{"compound": "Bi3SbAs4Se4", "space_group": "Cm", "method": "HSE06+D3(BJ)", "remark": "doubtful: it includes the strain energy of another functional's geometry", "BiAsSe–SbAsSe mixing energy (C2/m endmembers as reference) [meV atom⁻¹]": 2.144}